Simulation summary

Si substituting for one Ti atom 0.2 Å below the (100) surface of TiN by RPBE on rescaled rev-vdW-DF2 geometries (remark: the same calculation in rev-vdW-DF2 missed its lab check on pure metals; reference state: run without spin, though it may be magnetic) -> segregation energy ΔE_seg referenced to a like site 4.2 Å beneath the surface (negative values favour this site) -0.24 eV
rhodium [Fm-3m], cleavage through a sheet of Hf on Rh sites in the (111) plane, Γ_Hf = 4.0 nm⁻² (1 per 4 primitive 2D cells), cell charge q = 0, cleaved between atomic planes spaced by 2.19 Å by r2SCAN+rVV10 on r2SCAN geometries (remark: the same calculation in r2SCAN missed its lab check; r2SCAN probably overstates the clean faces' magnetism) -> change in relaxed ideal work of fracture per Hf atom (energy at the new surface minus that in the bulk, negative if embrittling) 0.06 eV, change in relaxed work of separation ΔW_sep/W_sep,0 relative to the pure crystal 0.7 %